First-principles data

amorphous Ga-Zn oxide (Ga:Zn = 5:1), Ga atom (bonded to 4 O at 1.79 to 1.87 Å), defect-free, quenched sample 7 by DFT-r2SCAN (remark: such values missed their lab check; a learned potential made the glass) => ⁷¹Ga NMR quadrupolar coupling parameter C_Q -16.7 MHz, electric field gradient asymmetry parameter 0.54
amorphous Ga-Zn oxide (Ga:Zn = 1:1), Ga atom (bonded to 4 O; 3.20 Å from the defect) at interstitial H (charge +1; as a hydroxyl; nearest metals Ga at 2.4 Å, Zn at 2.6 Å, Zn at 2.9 Å, Ga at 3.2 Å and Zn at 3.2 Å) by HSE06 on r2SCAN geometries (remark: such values missed their lab check; a learned potential made the glass; includes a lasting rearrangement of the glass) => ⁷¹Ga NMR quadrupolar coupling parameter C_Q 18.0 MHz
amorphous Ga-Zn oxide (Ga:Zn = 2:1), Ga atom (bonded to 5 O; 2.83 Å from the defect) at interstitial H (charge +1; as a hydroxyl; nearest metals Zn at 2.4 Å, Ga at 2.5 Å, Ga at 2.8 Å, Ga at 2.8 Å and Ga at 2.9 Å) by DFT-r2SCAN (remark: such values missed their lab check; a learned potential made the glass; includes a lasting rearrangement of the glass; the sign means little, as η is near 1) => ⁷¹Ga NMR quadrupolar coupling parameter C_Q 16.4 MHz, electric field gradient asymmetry parameter 0.95
amorphous form of Ga<sub>2</sub>O<sub>3</sub>, Ga atom (bonded to 5 O at 1.86 to 2.04 Å), non-defective cell, melt-quench realization 5 by HSE06 on r2SCAN geometries (remark: such values missed their lab check; a learned potential made the glass) => ⁷¹Ga NMR quadrupolar coupling parameter C_Q -13.4 MHz